Calculated properties

CdO (cadmium(II) oxide) (Fm-3m, cubic), (001) facet, 4.7 Å film by r2SCAN → VBM depth below vacuum 5.01 eV
Zr3Si (P42/n, tetragonal), (110) facet, 7.7 Å film by PBEsol → surface energy γ 1.93 J/m2
LaRhGe3 (I4mm) by PBE → E_form -0.76 eV/atom
PdNiGe2 (Pmc21, orthorhombic), (010) facet, 6.0 Å film by BLYP → mean density of states in a window of roughly ±0.2 eV centred on EF 0.495 states/eV per atom